According to r²SCAN+rVV10, AgBiCa (space group P63/mmc) has an electric field gradient (EFG) Vzz at bismuth nuclei of -30.5 ×10²¹ V/m², a Bi quadrupolar asymmetry parameter ηQ of 0.00, a magnitude of e²qQ/h at the Bi site of 311 MHz and a highest zero-field quadrupole resonance frequency of the Bi nuclei of 51.9 MHz. At the DFT-r2SCAN level, As4CaPd6 (space group P-6m2) shows an electric field gradient (EFG) Vzz at calcium nuclei of -1.33 ×10²¹ V/m², a Ca quadrupolar asymmetry parameter ηQ of 0.00, a magnitude of e²qQ/h at the Ca site of 1.31 MHz and a highest zero-field quadrupole resonance frequency of the Ca nuclei of 0.281 MHz. According to DFT-r2SCAN, Co5Zn7Zr (space group Imm2) has an electric field gradient (EFG) Vzz at zirconium nuclei of 4.35 ×10²¹ V/m², a Zr quadrupolar asymmetry parameter ηQ of 0.30, a magnitude of e²qQ/h at the Zr site of 18.5 MHz and a highest zero-field quadrupole resonance frequency of the Zr nuclei of 5.46 MHz. According to DFT-r2SCAN, GeK2O4Pb (space group Pmn21) has an electric field gradient (EFG) Vzz at germanium nuclei of -6.09 ×10²¹ V/m², a Ge quadrupolar asymmetry parameter ηQ of 0.71, a magnitude of e²qQ/h at the Ge site of 28.9 MHz and a highest zero-field quadrupole resonance frequency of the Ge nuclei of 4.61 MHz.